## bare W(110) surface, reaction HfCp(NMe2)3 → C11H22HfN3* + H* (by C-H scission; HfCp(NMe2)3 = (cyclopentadienyl)tris(dimethylamido)hafnium) at a full inhibitor layer of 3-hexyne (bound by hexyne → C6H9* + ½ H2; 3.4 per nm²), less one molecule per cell,, surface cell area 1.48 nm²
r²SCAN+rVV10 results
Bader charge on the reacting W atom in the transition state: 0.32 e
Bader charge on the reacting C atom in the transition state: -0.55 e
Bader charge on the reacting H atom in the transition state: -0.20 e